Simulation summary

Task: estimate the r²SCAN result for MgTi36Si17N18 [P-6m2, no. 187].
Answer: formation energy from the elements -1.30 eV/atom

Task: estimate the r²SCAN result for Mg3InN [Pm-3m, no. 221].
Answer: formation energy from the elements -0.43 eV/atom

Task: estimate the r²SCAN result for Ba2Hf6N9 [P-31m, no. 162].
Answer: formation energy from the elements -1.75 eV/atom

Task: estimate the HSE06+D3 result for RbAlTe2 [I-42d, no. 122].
Answer: formation energy from the elements -0.87 eV/atom

Task: estimate the HSE result for LiCuZnGeS4 [I-4, no. 82].
Answer: formation energy from the elements -0.79 eV/atom

Q: What does r²SCAN give for Li3CuO2 [P42/mcm, no. 132]?
A: The formation energy from the elements is -1.61 eV/atom.

Q: What does r2SCAN+rVV10 give for LiNiBi [Pnma, no. 62]?
A: The formation energy from the elements is -0.18 eV/atom.

Task: estimate the r²SCAN result for YTiGe [I4/mmm, no. 139].
Answer: formation energy from the elements -0.81 eV/atom

Task: estimate the r²SCAN result for Gd4CuCr6O24 [P1, no. 1].
Answer: formation energy from the elements -2.36 eV/atom

Task: estimate the r²SCAN result for tin(II) tetraborate [P-1, no. 2].
Answer: formation energy from the elements -2.34 eV/atom

Q: What does r²SCAN give for Al2TaVN4 [Pmmn, no. 59]?
A: The formation energy from the elements is -1.38 eV/atom.

Q: What does r²SCAN give for AcFe9Si4 [R-3m]?
A: The formation energy from the elements is -0.27 eV/atom.

Task: estimate the r2SCAN+rVV10 result for MgSnN2 [P-4m2].
Answer: formation energy from the elements -0.54 eV/atom

Q: What does r²SCAN give for NaSi6N4 [Cc]?
A: The formation energy from the elements is -0.81 eV/atom.

Task: estimate the HSE result for Ge11Si6 [I-4].
Answer: formation energy from the elements 0.01 eV/atom

Task: estimate the r2SCAN+rVV10 result for InNbF8 [P1, no. 1].
Answer: formation energy from the elements -3.13 eV/atom

Task: estimate the r2SCAN+rVV10 result for NaHgZn2InTe5 [P212121].
Answer: formation energy from the elements -0.51 eV/atom

Q: What does r2SCAN+rVV10 give for 3R beta-diindium triselenide?
A: The formation energy from the elements is -0.66 eV/atom.
When In2Se3 (phase not stated) is measured, the formation enthalpy is -82 kcal/mol (298 K).

Task: estimate the r2SCAN+rVV10 result for Ti4Nb2ZnSb [Pmmm, no. 47].
Answer: formation energy from the elements -0.23 eV/atom

Task: estimate the r²SCAN result for thallium(I) metavanadate [Pnma, no. 62].
Answer: formation energy from the elements -2.09 eV/atom

Task: estimate the r2SCAN+D4 result for AlAsSe3 [C2/m, no. 12].
Answer: formation energy from the elements -0.52 eV/atom

Task: estimate the HSE result for Cu4Mo5O17 [P-1, no. 2].
Answer: formation energy from the elements -1.54 eV/atom

Q: What does r²SCAN give for CaPa2HfO8 [P-42m, no. 111]?
A: The formation energy from the elements is -3.84 eV/atom.

Task: estimate the r2SCAN+rVV10 result for ThAsI [Pnma].
Answer: formation energy from the elements -1.32 eV/atom

Q: What does r²SCAN give for NbW2B [P42/n, no. 86]?
A: The formation energy from the elements is -0.23 eV/atom.

Task: estimate the r2SCAN+rVV10 result for magnesium thioindate [Pnma, no. 62].
Answer: formation energy from the elements -1.03 eV/atom

Task: estimate the r2SCANh result for rubidium orthosilicate [I-4, no. 82].
Answer: formation energy from the elements -2.09 eV/atom

Task: estimate the r²SCAN result for Fe3Co4Ga [P4/mmm, no. 123].
Answer: formation energy from the elements -0.24 eV/atom

Q: What does r2SCAN+U give for gallium(III) molybdate [Ia-3d, no. 230]?
A: The formation energy from the elements is -1.92 eV/atom.

Task: estimate the r²SCAN result for La12ScPd11AgSn11 [Amm2].
Answer: formation energy from the elements -0.92 eV/atom

Q: What does HSEsol give for La2Zn2SbAsO2 [P2/m, no. 10]?
A: The formation energy from the elements is -1.91 eV/atom.

Task: estimate the r²SCAN result for RhIr3Ge4 [Pm, no. 6].
Answer: formation energy from the elements -0.40 eV/atom